## amorphous In2O3, H atom (of a hydroxyl; nearest O at 0.970 and 2.40 Å; its O has In at 2.18 Å (which has 6 O), In at 2.18 Å (5 O), In at 2.57 Å (6 O)) at interstitial H (charge +1; as a hydroxyl; nearest metals In at 2.6 Å, In at 2.6 Å, In at 2.8 Å, In at 2.8 Å and In at 3.5 Å)
r²SCAN results
remark: such values missed their lab check, which had only other elements; a learned potential made the glass
quadrupolar coupling C_Q(²H): 0.292 MHz
η (EFG): 0.05

## pristine am-InGaZnO4 surface, surface Zn atom (bonded to 3 O, and to F of the adsorbate; 1.6 Å below the adsorbate-free surface's top heavy atom) beside reacted NF3 (split into NO (with O from the slab, on O), F (on In and Zn) and 2 × F (on Ga)), coverage = 0.86/nm2
PBEsol ΔSCF on r2SCAN+rVV10 geometries results
remark: its lab check passed, but had no case like this; one small patch, and a learned potential made the glass; its calibration, in a metal, may not carry over; other products may be lower
Zn 2p3/2 core-level binding energy (CLBE, from the surface's pre-adsorption vacuum level, aligned to one measured peak): 1027.87 eV

## diamond cubic Si (Fd-3m, No. 227), Zr interstitial, charge 0, spin 1, about C3v symmetry, nucleus: Zr with 10 Si at 2.48 to 2.83 Å, part of the defect and with the most spin
HSE results
remark: hardly checked against measurements for such a metal; the ground state is unsure; not fully relaxed; much of the isotropic part may be the PAW potential's error; the isotropic part is numerically unsure by about 3 MHz; the orbital term is left out, and may be large; the isotropic part lacks core polarization
isotropic hyperfine parameter a for zirconium-91: 23.4 MHz

## SiH2(NHtBu)2 adsorbed on bare monoclinic HfO2(-111), coverage 0.76 per nm², intact
HSE06-D3//r2SCAN+rVV10 results
remark: not checked against measurements; at best metastable, as a reacted form is lower in r2SCAN+rVV10
E_slab+ads − E_slab − E_ads,free: -2.80 eV

## the reaction MoO2Br* → MoO2* + Br* on Mo(110)
optB88-vdW//rev-vdW-DF2 results
remark: the same calculation in rev-vdW-DF2 missed its lab check; an earlier saddle may be higher
Ea from the adsorbed reactant: 0.27 eV

## clean (0001) surface of ruthenium, reaction SiMe3(OMe) → SiMe3* + OMe* (SiMe3(OMe) = methoxytrimethylsilane), supercell area of 1.01 nm²
optB88-vdW//r2SCAN+rVV10 results
remark: r2SCAN+rVV10 missed its lab check on barriers; from a constrained structure, not a true saddle
surface reaction barrier starting from the adsorbed state: 0.89 eV
ΔE‡ relative to the separated reactants: 0.08 eV

## single Cu impurity on a subsurface Ni site 5.2 Å deep in ferromagnetic Ni(100)
r2SCAN+rVV10 on rescaled rev-vdW-DF2 geometries results
remark: the same calculation in rev-vdW-DF2 missed its lab check on pure metals
reaction energy for substituting Cu for Ni, consuming solid Cu and forming ferromagnetic solid Ni: 0.20 eV

## Mo5Si3 (I4/mcm), randomly placed Si atoms on Mo sites, 6.2 per 100 lattice sites, or 10% of the Mo sites
GGA-PBEsol results
d_min(Si–Si): 2.38 Å
closest Si···Mo contact: 2.37 Å
d_min(Mo–Mo): 2.39 Å

## α-Ga2O3 (R-3c), H on O's site, charge +1, no free-carrier scattering, averaged over directions
r2SCAN + T-matrix and Boltzmann transport results
remark: this method missed its lab check on dopants that give free carriers; the defect's scattering is probably a little low
κL at 300 K with 1 × 10¹⁷ defects/cm³: 16.3 W/(m K)
phonon thermal conductivity at 300 K and a defect density of 1 × 10¹⁸ cm⁻³: 16.3 W/(m K)
300 K lattice thermal conductivity at a defect density of 1E19 cm-3: 16.2 W/(m K)
κL at 300 K with 1 × 10²⁰ defects/cm³: 15.3 W/(m K)
kL (300 K, defect conc. 1e21 cm⁻³): 11.0 W/(m K)

## 8-formula-unit perovskite SrTiO3 cell containing 2 Gd in place of Sr and 1 vacant Sr site, lowest arrangement found, stress-free, space group Pmm2, pseudocubic axes a ≤ b ≤ c, single domain at 0 K and fixed strain
r2SCAN+rVV10 with PBEsol's Born charges and ε∞ results
remark: this method missed its lab check; the cell is polar, so this may be a frozen ferroelectric's response; omits the quantum motion that keeps real SrTiO3 non-polar
isotropic average of the static dielectric tensor: 67.5
static εr (E ∥ a): 86.4
static κ along the b axis: 90.6
static permittivity parallel to the c axis: 25.6

## alpha-quartz SiO2 (P3_221, No. 154), defect pair of Mg on the Si site and B on the Si site, charge -2, spin 1/2, about C1 symmetry, nucleus: O with 1 B at 1.47 Å and 1 Mg at 2.00 Å, with the most spin
HSE results
isotropic hyperfine parameter a for ¹⁷O: -48.1 MHz
b(¹⁷O) in A∥ = a + 2b: -133 MHz
e²qQ/h for ¹⁷O: -14.9 MHz
quadrupole asymmetry parameter: 0.58
net spin within the atom's Voronoi cell: 0.892 electrons
s-projected spin magnetization within the atom's PAW sphere: 0.013 electrons

## bare Rh(111), C atom (bonded to 3 H and Si; C-Si 1.89 Å) of intact adsorbed SiMe3(NHSiMe3), coverage 1.01 per nm²
r2SCAN ΔSCF on r2SCAN+rVV10 geometries results
remark: its lab check passed, but had no case like this; at best metastable, as a reacted form is lower
binding energy Eb of the carbon 1s level with respect to the Fermi energy after calibration to one experimental line: 283.31 eV